Within revTPSS, ScInGa2O6 (space group R3) (R3 order with 50% unlike pairs) (remark: doubtful: it includes the strain energy of another functional's geometry) is found to have an energy difference ΔE with respect to the R3 arrangement having 54% dissimilar-atom pairs of -2.064 meV/atom.